First-principles data

Ca2Ag5Zn5 (space group Pmmm); r²SCAN; density of states within about 0.4 eV of the Fermi energy: 0.411 states/eV per atom
tetragonal Ti-Mo-Co compound Ti₂MoCo (space group P4/mmm); r2SCAN+SOC; density of states within about 0.4 eV of the Fermi energy: 0.815 states/eV per atom; maximum local spin moment: 1.210 μ_B; maximum absolute local orbital moment: 0.047 μ_B